Calculations on Ga4HgP4Se [R3m] ((0001) biaxial strain, ε = +1.5%) with HSE06 yield a strain normal to the (0001) plane of -0.689 %.

Calculations on Mo3Ni2V3 [R32] with PBEsol yield an energy of mixing from V3Ni and Mo3Ni in the Pm-3n structure of -11.73 meV/atom, a Poisson's ratio (Hill average) of 0.307, a longitudinal speed of sound in a polycrystal of 6.619 km/s, a transverse speed of sound in a polycrystal of 3.495 km/s and an elastic Debye temperature of 492.5 K.

Calculations on ordered Hf0.5Ti0.5SeTe [P3m1] with PBEsol+DMFT yield a largest lasting moment of a d shell in the paramagnet of 0.090 μB, a largest instantaneous moment of a d shell of 1.494 μB and a mass enhancement of the quasiparticles of 1.111.

With r2SCAN, we obtain for gamma-TiAl [P4/mmm] (remark: without LO-TO splitting) a highest zone-center phonon of 314 cm-1.

Calculations on HfS6V2 [P-31m] with r2SCAN (remark: doubtful: it includes the strain energy of another functional's geometry) yield a formation energy of -1.24 eV/atom.

With PBEsol, we obtain for ordered InP0.5Sb0.5 [C2/m] a bulk modulus of 66 GPa.

Calculations on InLi2Rh [F-43m] (lattice fixed to that of Li2AgIn) with PBEsol yield an electron-phonon coupling constant λ of 0.275 and an electrons' mean free path at 300 K of 12.14 nm.

Calculations on Al3CoNiRu [P4mm] ((001) biaxial strain, ε = -2%) with r²SCAN+rVV10 yield a volume of 11.8 Å³/atom.